Computed values

OS4Zn5 (space group Cmc2_1, No. 36) by r²SCAN -> magnetization M 0.00 μB per atom
MnNi2 (space group Immm) by r²SCAN -> magnetization M 0.00 μB per atom
titanium nitride (Ti6N7) (space group R-3, No. 148) by r²SCAN -> magnetization M 0.00 μB per atom
holmium scandium ruthenium silicide (Ho2ScRu2Si3) (space group Cmcm, No. 63) by PBEsol (remark: 4f moments left out) -> magnetization M 0.00 μB per atom
tin telluride (Sn2Te5) (space group C2/m, No. 12) by r²SCAN+rVV10 -> magnetization M 0.00 μB per atom
Ba16Mg15P32SiSr16 (space group Cm, No. 8) by LAK -> magnetization M 0.00 μB per atom
scandium gallium nitride (Sc9GaN9) (space group P4/mmm, No. 123) by r²SCAN (remark: the magnetic order is undecided) -> magnetization M 0.01 μB per atom
lithium lanthanum gold arsenide (LiLa4Au2As8) (space group P1, No. 1) by r²SCAN -> magnetization M 0.00 μB per atom
Cs3Mo3O24PS5 (space group P1, No. 1) by r²SCAN+U (remark: the magnetic order is undecided) -> magnetization M 0.22 μB per atom
Ba-Mg-Al compound Ba6Mg21Al2 (space group I4/mmm, No. 139) by r²SCAN (remark: the magnetic order is undecided) -> magnetization M 0.03 μB per atom
Hf-Ir-Cu-Sn compound HfIrCuSn (space group F-43m, No. 216) by r²SCAN -> magnetization M 0.00 μB per atom
Sm6MoO12 (space group R-3) by HSE06 (remark: 4f moments left out) -> magnetization M 0.00 μB per atom